First-principles data

According to DFT (r2SCAN), Cu3V4WO16 (P-1, #2) (temperature: 300) (remark: without scattering by spins) has a largest eigenvalue of κ_lat (r2SCAN, phonon BTE, T = 300 K) of 3.90 W/(m·K), an isotope-pure κph at T = 300 K, averaged over directions (BTE, r2SCAN) of 2.64 W/(m·K), a κL along a at 300 K (BTE, r2SCAN) of 3.80 W/(m·K), a component of the lattice thermal conductivity tensor along b at 300 K (DFT-r2SCAN, BTE) of 1.87 W/(m·K) and a κph ∥ c (300 K, BTE, r2SCAN) of 2.19 W/(m·K). According to DFT (r2SCAN), Ca4MgS5 (I4/m, #87) has a density of 2.60 g/cm3, an energy above the lowest-energy combination of other phases of 30 meV/atom and an E_coh of 4.76 eV atom⁻¹. At the r2SCAN+rVV10 level, ScZr3Te4 (P-3m1, #164) shows a mean atomic volume of 24.1 Å³/atom. According to DFT (r2SCAN), WB (Pnma) has a formation energy of -0.34 eV atom⁻¹. In experiments on WB (I41/amd), the formation enthalpy is -17 kcal/mol (298 K). At the r2SCAN+rVV10 level, a (100)-oriented surface of In3SbTe3 (Cm, #8) (remark: may be polar) shows an E_surf of 0.45 J/m2. According to DFT (r2SCAN), a (311)-oriented surface of BaInNb2O6 (Fm-3m, #225) has an E_surf of 0.82 J/m2. At the r2SCAN+rVV10 level, the (150) surface of Sr3Bi2O (Cmcm) shows an E_surf of 0.61 J/m2. At the DFT (r2SCAN) level, the (110) surface of AgPtRhO4 (Imma) shows an IP of 5.16 eV. According to DFT (r2SCAN), Ti4InC3 (P63/mmc) has a net magnetic moment μ of 0.00 μB per atom. According to DFT (r2SCAN), Sc7As3Se6 (P4/mmm, #123) has a net magnetic moment μ of 0.00 μB per atom. According to r2SCAN+U, PbBiMnO4 (P2_1/c, #14) has an energy above the lowest-energy combination of other phases of 21 meV/atom. According to r2SCAN+rVV10, Sc4SbTe3 (Pm-3m) has a formation energy of -1.27 eV atom⁻¹. According to Meep, on r2SCAN with the gap of HSE06, Hf2Pt2InAs (I-42d, #122) has a WGP extinction ratio at λ = 365 nm of 48.6 dB and a TM transmittance of the wire grid at 365 nm of 60 %. According to r2SCAN+rVV10, a (111)-oriented surface of ordered CdSe1.5S0.5 (Cm, #8) has an E_surf of 0.36 J/m2. At the DFT (r2SCAN) level, MnSc4Zr3N8 (R-3m, #166) shows a largest atomic magnetic moment of 4.08 μB, a magnetization of 0.00 T, a magnitude of the spin polarization at the Fermi level of 0.00 % and an E(lowest non-FM order) − E(FM) of -11 meV per magnetic atom. According to DFT (r2SCAN), Ti3Rh5B2 (P4/mbm) has a mean atomic volume of 12.8 Å³/atom. At the DFT (r2SCAN) level, AlSnNbO6 (P4_2nm, #102) shows a net magnetic moment μ of 0.00 μB per atom. At the r2SCAN+rVV10 level, a (001)-oriented surface of Ag2HgCl4 (Cmmm, #65) shows an IP of 6.20 eV. According to r2SCAN+U, Ca4CrV3O12 (P-1, #2) has a compression modulus of 190 GPa. According to DFT (r2SCAN), CsInSb4 (I-4m2, #119) has a density of 5.44 g/cm3, an E_coh of 2.46 eV atom⁻¹ and a DOS at EF of 0.044 per eV per atom. According to hybrid DFT (HSE06), LaSbSiO6 (P2_1/c, #14) has a theoretical energy gap of 4.72 eV. According to DFT (r2SCAN), HfTaW3C2 (I4mm, #107) has a net magnetic moment μ of 0.00 μB per atom. According to r2SCAN's bands fitted to HSE06's (with spin-orbit coupling), HgZnSn2P4 (I-42m) (temperature: 600, bands: hse06, carriers: holes, doping: 19) has a SOC-included HSE06 gap of the input bands of 0.80 eV. According to DFT (r2SCAN), a (01-13)-oriented surface of Sc5O4 (P-3m1, #164) has a workfunction of 2.32 eV.